Computed values

Calculations on Ag4(SO4)Te (space group P213) with DFT (r2SCAN) yield a mean linear thermal expansivity at 100 K of 12.5 ppm/°C, a mean linear thermal expansivity at 200 K of 15.0 ppm/°C, a mean linear thermal expansivity at room temperature of 15.7 ppm/°C, a mean linear thermal expansivity at 400 K of 16.1 ppm/°C, a mean linear thermal expansivity at 500 K of 16.3 ppm/°C and a mean linear thermal expansivity at 700 K of 16.5 ppm/°C.